Computed values

## Sr₂CmTaO₆ (space group P2₁)
r2SCAN meta-GGA results
density: 7.92 g/cm³
energy above competing phases: 34 meV/atom
cohesive energy: 6.55 eV/atom

## K₄MnOF₄ (space group P2₁/m)
r2SCAN meta-GGA results
largest atomic moment: 3.91 μB
magnetisation: 0.00 T
lead of parallel spins over the best other order: -75 meV per magnetic atom

## LaAgSb₂ (space group P4/nmm)
r2SCAN meta-GGA results
magnetic moment: 0.00 μB/atom

## InGaTe₂ (space group P3̄m1)
r2SCAN meta-GGA results
density: 5.27 g/cm³
energy above competing phases: 25 meV/atom
cohesive energy: 2.88 eV/atom

## chromium antimonate (space group I4₁md)
r2SCAN+U results
largest altermagnetic splitting: 0.40 eV
mean altermagnetic splitting: 0.073 eV
lead of the best altermagnetic order over the best other: 3.3 meV per magnetic atom

## Ca4MnO5 (space group Immm)
r2SCAN+U results
density: 3.72 g/cm³
energy above competing phases: 16 meV/atom

## KRhS₂ (space group R3̄m)
DFT (PBE) results
density: 4.21 g/cm³
energy above competing phases: -56 meV/atom
cohesive energy: 3.96 eV/atom

## N₂S₄O₄ (space group P1)
PBE+D3 results
volume: 17.2 Å³/atom

## manganese chromate (space group Cmcm)
r2SCAN+U results
magnetic moment: 0.83 μB/atom
observed: Mn0.5Cr0.5O2 (alloy, orthorhombically distorted rutile, CaCl2 type, Pnnm): saturation moment per atom = 0.107 μB

## HfZr₂MoAl₃ (space group P6̄m2)
r2SCAN meta-GGA results
magnetic moment: 0.00 μB/atom

## Cu₃MnSe₄ (space group P4̄3m)
r2SCAN+rVV10 results
formation energy: -0.34 eV/atom

## CeRuOs (space group Imma)
r2SCAN meta-GGA results
volume: 18.1 Å³/atom

## Cs₂Fe₂O₃F₂ (space group R32)
r2SCAN meta-GGA results
volume: 23.3 Å³/atom

## Cs₂TlBi₃ (space group P6₃/mmc)
r2SCAN+rVV10 results
formation energy: -0.41 eV/atom

## MgAl2TiO6 (space group R3)
r2SCAN meta-GGA results
volume: 9.3 Å³/atom

## CsNaPtAs2 (space group Cmcm)
HSE06 hybrid DFT results
calculated least direct gap: 1.18 eV